{"formula": "Al2MgO4 spinel", "case": "calcium at the magnesium position", "xc": "DD-RSH-CAM", "PL band width W(300 K) for electron capture by the +1 state [eV]": 0.87}
{"formula": "complex of one oxygen vacancy and 2 hydrogen atoms near the a-La2O3/a-SiO2 interface", "case": "d_int = 6.0 Å (in a-SiO2, from interface #1)", "xc": "TASK", "remark": "one site in one model; a metastable level in HSE06; the passivant doesn't stay bonded at the defect; the defect moves or rebonds away from this site; includes a wider rearrangement of the stack; its rebonding leaves an atom further out short of a bond; an unsure charge correction; the same calculation in HSE06 missed its lab check", "(+4/+3) charge transition level above the VBM of amorphous La2O3 [eV]": 0.34}
{"formula": "non-crystalline SiO2 bearing 4.1 fluorine atoms per nm²", "case": "etch step (*O)SiF3 + H2O(g) → *OH + SiF3(OH)(g) (H2O breaking the last Si-O back bond; once the site has reacted with 2 HF), four-coordinate Si site, Si-F = 1.56/1.57/1.57 Å and Si-O = 1.60 Å in the initial state, 1.60 Å bond dissociates, 1.45 nm² periodic cell", "xc": "r2SCAN+rVV10", "remark": "not checked against measurements; one patch of a glass that a learned potential made; one site of one small amorphous model; the surface is metastable, as it has a lower form", "reactant adsorption energy (negative if bound) [eV]": -0.59, "reaction energy from separated reactants to separated products [eV]": 0.31, "reaction energy before product desorption (relative to isolated reactants) [eV]": -0.29, "E_des of the gaseous product [eV]": 0.60}
{"formula": "intermetallic AuSn", "sg": "P63/mmc, #194", "case": "cleavage on the (10-10) plane, NiAs type structure, separation across a 1.26 Å gap, Sn/Sn terminations", "xc": "r2SCAN", "decohesion energy without relaxation at a separation of 0.15 Å beyond the equilibrium interplanar spacing [J/m^2]": 0.048, "decohesion energy without relaxation at a separation of 0.3 Å beyond the equilibrium interplanar spacing [J/m^2]": 0.153, "decohesion energy without relaxation at a separation of 0.45 Å beyond the equilibrium interplanar spacing [J/m^2]": 0.279, "decohesion energy without relaxation at a separation of 0.6 Å beyond the equilibrium interplanar spacing [J/m^2]": 0.408, "decohesion energy without relaxation at a separation of 0.8 Å beyond the equilibrium interplanar spacing [J/m^2]": 0.566, "decohesion energy without relaxation at a separation of 1.05 Å beyond the equilibrium interplanar spacing [J/m^2]": 0.734}
{"formula": "amorphous oxide of Ga and Zn in the atomic ratio 1:1", "case": "Zn atom (bonded to 3 O and 1 H; to 4 O without the defect; 1.82 Å from the defect) at an O vacancy holding two H (charge 0; as two H on metals; the missing O was bonded to 1 Ga and 2 Zn; nearest metals Ga at 1.8 Å, Zn at 2.0 Å, Zn at 2.1 Å, Zn at 2.8 Å and Zn at 3.7 Å)", "xc": "LAK on r2SCAN geometries", "remark": "such values missed their lab check; a learned potential made the glass", "⁶⁷Zn quadrupole coupling constant (C_Q) [MHz]": -23.0}
{"formula": "α-Al2O3", "sg": "R-3c, #167", "case": "calcium at the aluminum position paired with yttrium at the aluminum position, defect charge of -1", "xc": "r2SCAN", "average partial charge from Bader analysis of 3 oxygen atoms 2.9 Å away from the defect center [e]": -1.63, "Bader partial charge q on one oxygen atom lying 3.3 Å from the defect center [e]": -1.61, "Bader partial charge q on one oxygen atom lying 3.5 Å from the defect center [e]": -1.63, "Bader partial charge q on one oxygen atom lying 3.7 Å from the defect center [e]": -1.62, "Bader partial charge q on one oxygen atom lying 4.0 Å from the defect center [e]": -1.63, "Bader partial charge q on one aluminum atom lying 4.1 Å from the defect center [e]": 2.51}
{"formula": "wurtzite GaN", "sg": "P63mc, #186", "case": "calcium at the gallium position paired with fluorine at the nitrogen position, charge 0, spin 1/2, about C1 symmetry, nucleus: N with 4 Ga at 1.95 to 1.96 Å, 1.96 Å from the atom with the most spin", "xc": "r2SCAN on HSE06 geometries", "remark": "this charge is never the stable one", "¹⁴N nuclear quadrupole coupling constant [MHz]": 0.09, "net spin within the atom's Voronoi cell [electrons]": 0.048}
{"formula": "zircon (ZrSiO4)", "case": "zirconium vacancy, N↑ − N↓ equivalent to 1 μB at q = +1 and 0 μB at q = 0", "xc": "HSE06", "(+/0) thermodynamic transition level above the valence band edge [eV]": 1.09, "(+/0) thermodynamic transition level below the conduction band edge [eV]": 5.37}
{"formula": "Tl-doped 3C-SiC (F-43m, 7.6×10²⁰ cm⁻³, 1.56% of C sites substituted)", "case": "periodic dopants in the neutral charge state, lattice vectors of the r2SCAN-relaxed undoped host, spin-orbit effects omitted", "xc": "LAK on r2SCAN geometries", "remark": "not checked against measurements", "calculated mean energy of the majority-spin Tl p level in the gap relative to the VBM [eV]": 1.53, "calculated E − EV at the bottom of the majority-spin Tl p gap level [eV]": 1.18, "calculated top of the majority-spin Tl p impurity band in the band gap, measured from the valence band maximum [eV]": 1.82, "occupancy of the majority-spin Tl p level in the band gap [%]": 100, "percentage of the majority-spin Tl p in-gap level residing on the Tl atom [%]": 31}
{"formula": "the reaction Ni(CO)3* → Ni(CO)2* + CO* on Ni(111)", "xc": "harmonic transition-state theory on RPBE//rev-vdW-DF2", "remark": "no saddle was found on the path", "log10 k_fwd (s⁻¹) at 200 °C": 13.0, "log10 k_fwd (s⁻¹) at 300 °C": 13.1, "log10 k_fwd (s⁻¹) at 400 °C": 13.1}
{"formula": "4H-SiC", "case": "arsenic at the silicon position paired with a silicon vacancy, 4H polytype, charge -3, on the Si site with 4 C at 1.88 to 1.89 Å and the Si site with 4 C at 1.89 to 1.90 Å, atom: As with 4 C at 1.82 to 1.96 Å, part of the defect", "xc": "HSE06 ΔSCF on r2SCAN geometries", "remark": "such values missed their lab check", "As 3d core-level binding energy shift relative to substitutional As on the Si site in charge state +1 [eV]": -1.96}
{"formula": "single As vacancy near where HfO2 meets the Ga-terminated (001) face of GaAs", "case": "site 1.8 Å inside GaAs from interface 1, where the upper (001) face of GaAs, terminated by cations, meets HfO2, with 4 Ga nearest neighbours", "xc": "HSE06", "remark": "one site in one model", "net spin magnetic moment in charge state +1 [μB]": 0.00, "shortest Ga···Ga separation across the vacancy, charge state +1 [angstrom]": 2.76}